First-principles data

Formula, Space group, System, Theory, Remark, Magnetic moment [μB per atom]
Au2Ni, -, "(001)-oriented film, about 13 Å thick, with palladium in place of the outermost gold", HSE06, -, 0.33
Ni3CoNb2 (10-10) surface, "P6_3/mmc, hexagonal", 4.1 Å slab, r2SCAN, -, 0.46
VO2 (100) surface, "I4/m, tetragonal", 5.0 Å slab, PBEsol, -, 0.33
CuCo3 (11-20) surface, "R-3m, rhombohedral", 4.9 Å slab, HISS, "doubtful: the cells may be in different spin or electronic states, so their differences needn't come from the stated change", 1.45
In3Co4Ru, "P4/mmm, tetragonal", -, r2SCAN, -, 0.78
Al5Cu3Co, "I-4m2, tetragonal", -, HSE06, -, 0.19
AgTl2CrCl6, C2/m, "(010) surface, 6.9 Å film", HISS, -, 0.30
Fe3Cr5 (010) surface, "Cmmm, orthorhombic", 5.9 Å slab, PBEsol, doubtful, 0.73